Simulation summary

When a mercury-for-magnesium substitution (Hg(Mg)) in periclase (magnesium oxide) (charge -1, spin 1/2, about Oh symmetry, nucleus: Mg with 6 O at 2.10 to 2.13 Å, 2.97 Å from the atom with the most spin, mean of 12 alike) is calculated with PBEsol on HSE06 geometries, the ²⁵Mg nuclear quadrupole coupling constant is 2.55 MHz and the N↑ − N↓ in the atom's Voronoi cell is 0.005 electrons.
When iron diffusion via vacancies in Ru2Al3 (space group I4/mmm, no. 139) (on the Al sublattice, in a pair with one Al vacancy) is calculated with RPBE on r2SCAN geometries (remark: not checked against measurements), the impurity–vacancy binding energy (positive if attractive) is 0.13 eV.